First-principles data

HfCrPt$_{4}$ (Pmmm, No. 47) / hybrid DFT (HSE06) (remark: not the ground state; doubtful: the run may have ended in a false, metastable or unconverged electronic or spin state) / wavenumber of the lowest-lying optical phonon at the Brillouin zone centre (negative if imaginary) -195.3 1/cm
AgAuSn$_{4}$Bi$_{6}$ (P1, No. 1) / HISS / cell volume per atom 36.5 Å^3/atom
Bi$_{2}$O$_{2}$Se (bismuth oxyselenide) (I4/mmm, No. 139), +0.5% [001] uniaxial strain / DFT (r2SCAN) / calculated band gap E$_{g}$ 0.84 eV
Zn3Ta2O8 (Cmce) / r²SCAN+D3(BJ)-ATM / formation energy per atom -2.33 eV per atom